Q: What does HISS give for the (100) surface of SrAs (Immm) (11.4 Å film)?
A: The calculated band gap is 0.6 eV.

Q: What does HSE12 give for MgPt5Al2 (I4/mmm)?
A: The calculated band gap is 0.0 eV.

Task: estimate the r2SCAN result for a (001)-oriented surface of Hf4S (#13) (11.4 Å thick film).
Answer: calculated band gap 0.0 eV

Q: What does r2SCAN give for CaHgBr2 (#166)?
A: The calculated band gap is 3.7 eV.

Q: What does HSE06+D3(BJ) give for HfPt4S2Se8 (#8)?
A: The calculated band gap is 0.5 eV.

Task: estimate the r2SCAN result for a (11-20)-oriented surface of Sn3SeTe2 (#164) (4.4 Å thick film).
Answer: calculated band gap 1.2 eV

Q: What does PBEsol give for Pb3SSe2 (#11)?
A: The calculated band gap is 0.2 eV.

Q: What does HSE06 give for the (010) surface of Ca3Ga4Al2 (C2/m) (4.4 Å film)?
A: The calculated band gap is 0.0 eV.

Q: What does BEEF-vdW give for a (110)-oriented surface of Ca3Pd2Ag (#123) (10.0 Å thick film)?
A: The calculated band gap is 0.0 eV.

Q: What does PBEsol give for Hg2Zn3Se4Te (#160)?
A: The calculated band gap is 0.0 eV.

Q: What does HSEsol give for Ti4CP2N (#164)?
A: The calculated band gap is 0.0 eV.

Q: What does BEEF-vdW give for SrZnBiH (P3m1)?
A: The calculated band gap is 0.4 eV.